{"compound": "bare NiSi(010), in the setting Pnma, whose b is the shortest axis", "system": "O atom (bonded to N, and to Si of the surface) of intact adsorbed NO, coverage 0.89 per nm²", "method": "r2SCAN+rVV10", "remark": "the thin slab distorts; the surface is metastable, as it has a lower form; at best metastable, as a reacted form is lower", "bond length d(O-N) [Å]": 1.46, "bond length between adsorbate O and surface Si [Å]": 1.69, "height along the surface normal, measured from the adsorbate-free slab's topmost heavy atom [Å]": 1.3}
{"compound": "amorphous Al2O3 with 7.2 F per nm²", "system": "O atom (bonded to N, and to Al of the surface) of intact adsorbed N2O, coverage 0.90 per nm²", "method": "r2SCAN+rVV10", "remark": "one small patch, and a learned potential made the glass; the surface is metastable, as it has a lower form", "bond length d(O-N) [Å]": 1.20, "bond length between adsorbate O and surface Al [Å]": 2.11, "height along the surface normal, measured from the adsorbate-free slab's topmost heavy atom [Å]": 0.2}
{"compound": "gaseous nitric acid (HNO3)", "system": "O atom (bonded to N; one of 2 alike), isolated molecule", "method": "r2SCAN+rVV10", "bond length d(O-N) [Å]": 1.21}
{"compound": "p(2×1)-O/Mo(110) (0.5 ML, threefold hollow)", "system": "O atom (bonded to N, and to Mo of the surface) of intact adsorbed N2O, coverage 0.89 per nm²", "method": "r2SCAN+rVV10", "remark": "at best metastable, as a reacted form is lower", "bond length d(O-N) [Å]": 1.31, "bond length between adsorbate O and surface Mo [Å]": 2.15, "height along the surface normal, measured from the adsorbate-free slab's topmost heavy atom [Å]": 1.1}
{"compound": "bare Rh(111)", "system": "O atom (bonded to N) of intact adsorbed NO, coverage 1.01 per nm²", "method": "r2SCAN+rVV10", "bond length d(O-N) [Å]": 1.20, "height along the surface normal, measured from the adsorbate-free slab's topmost heavy atom [Å]": 2.5}
{"compound": "bare monoclinic-phase HfO2 (-111) substrate", "system": "O atom (bonded to N, and to Hf of the surface) of intact adsorbed N2O, coverage 0.76 per nm²", "method": "r2SCAN+rVV10", "bond length d(O-N) [Å]": 1.19, "bond length between adsorbate O and surface Hf [Å]": 2.49, "height along the surface normal, measured from the adsorbate-free slab's topmost heavy atom [Å]": 1.3}
{"compound": "β-Si3N4 (0001) with surface densities of 6.0 nm⁻² for NH2 and 6.0 nm⁻² for NH", "system": "O atom (bonded to N of the surface; accepting 2 H bonds from N) of adsorbed atomic O, coverage 0.67 per nm²", "method": "r2SCAN+rVV10", "remark": "at best metastable, as a reacted form is lower", "bond length between adsorbate O and surface N [Å]": 1.40, "shortest d(H···A) of the accepted N–H···A hydrogen bonds [Å]": 1.72, "height along the surface normal, measured from the adsorbate-free slab's topmost heavy atom [Å]": 0.3}
{"compound": "amorphous SiO2 surface with OH at an areal density of 4.1 nm⁻²", "system": "surface O atom (bonded to N of the adsorbate; 0.3 Å above the adsorbate-free surface's top heavy atom) beside reacted NF3 (split into FNO (with O from the slab, with no bond to the surface) and 2 × F (on Si)), coverage 0.69 per nm²", "method": "r2SCAN+rVV10", "remark": "one small patch, and a learned potential made the glass; the surface is metastable, as it has a lower form; other products may be lower", "O(surface)-N(adsorbate) bond distance [Å]": 1.11}